Formula	Symmetry	System	Theory	Result	experimental value
Na3LiBrCl3	Ima2	-	SevenNet-l3i5+D3(BJ) (machine-learned potential)	incompressibility 20 GPa	-
B1 cadmium sulfide	-	-	PBE	total energy per atom referenced to the zinc-blende (B3) structure 135.3 meV/atom	-
rhombohedral Sc<sub>2</sub>LaAlO<sub>6</sub>	R3	at 9 GPa	PBE	m<sub>e</sub>* 1.35 m0	-
orthorhombic In<sub>3</sub>GaP<sub>4</sub>	Pmm2	-1.5% biaxial strain in the (001) plane	PBEsol	directionally averaged hole effective mass (harmonic mean) 0.143 m0; energy difference ΔE with respect to the unstrained lattice 3.493 meV/atom; mean biaxial stress (tension positive) -1.550 GPa	-
Nb2W3C2N3	P-6m2	-	SCAN	DOS near E<sub>F</sub> (about ±0.2 eV) 0.232 states/eV per atom	-
tetragonal YNbO<sub>4</sub> (yttrium niobate)	I-4m2	+1.2% biaxial strain in the (100) plane	PBEsol	length of lattice vector c 11.07 Å; D<sub>calc</sub> 4.609 g/cc; mean nearest-neighbour distance 2.013 Å; minimum distance from Y to its nearest neighbors 2.148 Å; longest Y bond length in the first coordination shell 2.162 Å; (100) out-of-plane strain -0.818 %	unstrained YNbO4 (β-fergusonite, C2/c): density 5.57 g/cm³ (calculated from cell)
CdZnS2	P3m1	-1.2% biaxial strain in the (0001) plane	AM05	energy difference ΔE with respect to the unstrained lattice 2.676 meV/atom; mean biaxial stress (tension positive) -1.364 GPa	-
hexagonal Lu<sub>2</sub>AlAs<sub>3</sub>	P-6m2	-	PET-MAD-S 1.6 (machine-learned potential)	mean atomic volume 21.8 Å³/atom	-